DFT results

ωB97M-V with measured sublimation enthalpies predicts that the reaction MoOF4(g) + 2/9 (CH3)3CNH2(g) → Mo(s) + 7/9 CF2O(g) + 1/9 CO2(g) + 1/9 N2(g) + 22/9 HF(g) (remark: this method missed its lab check) has a reaction enthalpy at 298 K of 1.36 eV. ωB97M(2) with measured sublimation enthalpies gives the reaction IrCl(CO)3(g) + 1/6 B2H6(g) → Ir(s) + 1/3 BCl3(g) + 3 CO(g) + 1/2 H2(g) (remark: the same calculation in ωB97M-V missed its lab check) a reaction enthalpy at 298 K of 1.33 eV. ωB97M(2) with measured sublimation enthalpies gives the reaction Rh(acac)(CO)2(g) + 3/2 Al(CH3)3(g) → Rh(s) + 3/2 Al(acac)(CH3)2(g) + 1/8 Hacac(g) + 3/8 CO2(g) (Hacac: acetylacetone (enol), acac: acetylacetonate) (remark: the same calculation in ωB97M-V missed its lab check) a reaction enthalpy at 298 K of -4.03 eV. ωB97M-V with measured sublimation enthalpies predicts that the reaction Ru(cymene)(tmm)(g) + 7 N2H4(g) → Ru(s) + 14 HCN(g) + 17 H2(g) (cymene: p-cymene, tmm: trimethylenemethane) (remark: this method missed its lab check) has a reaction enthalpy at 298 K of 12.03 eV.